DFT results

According to r2SCAN0, Hf substituting for V (site 1 of 3) in V5S8 [C2/m] (1 in 10) has a theoretical max. energy gap near E_F of 0.828 eV, a theoretical electronic gap between occupied and empty levels of 0.828 eV, a cell spin magnetic moment of 17 Bohr magnetons and a largest local spin magnetic moment μ_spin of 2.106 Bohr magnetons.
At the HSE06 level, an Al dopant on a Sn site (Al(Sn)) in L12 SnPt₃ [Pm-3m] (1 in 8) shows a density of states N(E) averaged over approximately E_F ± 0.4 eV of 0.286 states/eV per atom.
According to HSE06, the AlRu₃Sc₂ (100) surface [Cmmm] (10.8 Å film) (remark: doubtful: it includes the strain energy of another functional's geometry) has a surface energy γ of 2.15 J m⁻².
According to r2SCAN, PtRh [R-3m] has a lattice parameter a of 2.733 angstrom, a c of 26.96 angstrom, a calculated density of 17.02 g/cm3, a mean nearest-neighbour distance of 2.684 angstrom and a separation of the closest pair of atoms of 2.634 angstrom.
According to HSE12, Se substituting for Ga in zinc-blende GaP [F-43m] (3.7% Se) has a largest local spin magnetic moment μ_spin of 0.155 Bohr magnetons.
At the HSE06 level, a Bi dopant on a Ge site (Bi(Ge)) (site 4 of 5) in SnGe₅SeTe₅ [P1] (1 in 10) shows a theoretical max. energy gap near E_F of 0.460 eV and a theoretical electronic gap between occupied and empty levels of 0.000 eV.
According to PBEsol+SOC, a (100) slab of NiYb₂BaO₅ (about 7 Å thick) (remark: 4f moments left out) has a density of states N(E) averaged over approximately E_F ± 0.2 eV of 0.381 states/eV per atom, a largest local spin magnetic moment μ_spin of 0.947 Bohr magnetons and a largest single-atom μ_orb (magnitude) of 0.076 Bohr magnetons.
According to MS-PBEl, the TcUC₂ (001) surface [Pnma] (11.0 Å film) has an electron work function of 4.50 eV.